| formula | symmetry | case | method | remark | result | lab value |
|---|---|---|---|---|---|---|
| orthorhombic VMoTi2Si4 | Pmmm | - | PBEsol | - | formation energy per atom -0.46 eV per atom | - |
| Y2InGaO6 | P-6m2 | on the lattice of Bi2InGaO6 | PBE | - | computed band gap 1.66 eV | - |
| CrMoO6 | P21/m | - | rev-vdW-DF2 | - | unit cell dimension a 4.041 Å; lattice constant b 3.575 Å; c 13.65 Å; theoretical density 4.109 g cm⁻³; mean nearest-neighbour (NN) spacing 1.710 Å; lattice angle β of the conventional cell 90.25 deg | - |
| trigonal ZnBeSeTe | P3m1 | biaxially strained by +0.75% in the (0001) plane | PBE | without LO-TO splitting | maximum zone-center phonon frequency (no LO-TO splitting) 489 cm^-1 | - |
| Sr2PtTeO6 | I4/m | -0.75% biaxial strain in the (100) plane | PBE | - | ΔE vs. the undeformed cell 1.094 meV atom⁻¹; avg. in-plane stress (+ = tension) -1.660 GPa | - |
| tetragonal NiFeMn2 | P4/mmm | (100)-plane biaxial strain: -2.25%, cell clamped out of plane | PBEsol | - | magnetic moment 1.77 μB/atom | - |
| VPd3 | Pm-3m | - | revPBE | - | magnetic moment 0.32 μB/atom | - |
| rhombohedral AlZnScO4 | R3m | biaxially strained by -1% in the (0001) plane | PBEsol | - | electron band mass 0.40 m0 | - |
| monoclinic TaZrSi4 | P2 | - | r2SCAN | - | theoretical density 6.902 g cm⁻³; mean nearest-neighbour (NN) spacing 2.604 Å; unit cell dimension a 4.881 Å; lattice constant b 6.719 Å; c 8.463 Å; lattice angle β of the conventional cell 90.43 deg | - |
| monoclinic ordered CoAuIn1.5Al1.5 | Pm | biaxially strained by -1.2% in the (001) plane | PBE | - | unit cell dimension a 5.306 Å; lattice constant b 4.271 Å; c 7.877 Å; theoretical density 8.718 g cm⁻³; mean nearest-neighbour (NN) spacing 2.548 Å; shortest Al–X distance (X in the first shell) 2.412 Å | - |
| tetragonal Ni2Pt7Co3Fe2 | P4mm | - | SevenNet-0 (machine-learned potential) | - | formation energy per atom -0.08 eV per atom | - |
| WSeTe | - | 2D sheet | LAK | - | IP 4.88 eV | - |
| PtAg2 | I4/mmm | - | LDA | - | mean density of states in a window of roughly ±0.2 eV centred on EF 0.440 states/eV per atom; average electron speed at the Fermi level 7.829 10⁵ m/s | - |
| trigonal ordered Ge0.125Si0.875C | P3m1 | - | GFN1-xTB (tight binding) | - | computed direct band gap 2.933 eV | - |
| hexagonal HfB2 | P6/mmm | keeping the AlB2 lattice | PBEsol | - | mean nearest-neighbour (NN) spacing 1.947 Å; mean distance between the hafnium site and the 12 closest atoms 2.378 Å | - |
| monoclinic Sn2FeNaO6 | C2/c | - | LAK | not the ground state | maximum atom-resolved spin moment 4.160 μB | - |
| orthorhombic Pt3GeSi | Cmcm | (001)-plane biaxial strain: -3%, cell clamped out of plane | r2SCAN | doubtful | mean density of states in a window of roughly ±0.2 eV centred on EF 0.294 states/eV per atom; ΔE vs. the undeformed cell 39.93 meV atom⁻¹ | - |
| double perovskite WMgSr2O6 | I4/m | - | PBE | - | electron band mass 1.24 m0 | - |
| rhombohedral CrTl2I6O18 | R-3 | - | PBE+U | - | maximum atom-resolved spin moment 2.230 μB | - |
| ScGe | Cmcm | - | PBE | - | mean density of states in a window of roughly ±0.2 eV centred on EF 0.504 states/eV per atom; average electron speed at the Fermi level 4.403 10⁵ m/s | - |
| Fe3P | I-4 | -0.5% uniaxial strain along [001] | PBEsol | - | mean density of states in a window of roughly ±0.4 eV centred on EF 0.959 states/eV per atom; spin polarization P close to the Fermi level -20.43 %; maximum atom-resolved spin moment 2.046 μB; ΔE vs. the undeformed cell 0.179 meV atom⁻¹; longitudinal stress in uniaxial tension (+) or compression (−) -1.309 GPa | unstrained Fe3P (Fe3P type, I-4): ordered moment = 1.25 μB (for Fe, Fe(III) site, neutron diffraction) |
| tetragonal ordered Ba0.5Ca0.5NbO3 | P4/mmm | sheared by +3.6% between the [001] and [110] axes | PBE | - | mean density of states in a window of roughly ±0.2 eV centred on EF 0.242 states/eV per atom | - |
| tetragonal TiScLa2O6 | P4/mmm | - | LDA | - | mean density of states in a window of roughly ±0.2 eV centred on EF 0.383 states/eV per atom | - |
| cubic ordered Sn0.625Ge0.375 | P-43m | biaxially strained by -2.4% in the (001) plane | PBE | - | mean density of states in a window of roughly ±0.2 eV centred on EF 0.070 states/eV per atom; ΔE vs. the undeformed cell 8.220 meV atom⁻¹; avg. in-plane stress (+ = tension) -1.796 GPa | - |